Simulation summary

Substitutional Zr on the Ta site at the 1/2⟨111⟩ 71° mixed dislocation in Ta [Im-3m] (slip vector 1/2⟨111⟩ on (110), line sense along ⟨111⟩, one defect per 8.5 Å of dislocation length) was studied in PBEsol, where its distance from Zr to its nearest atom (at the core) equals 2.87 Å, its Löwdin charge of Zr (at the core) equals 0.02 e, its distance of its best site from the core's centre equals 2.3 Å and its excess Voronoi volume of its best site in the clean core equals 9.8 %.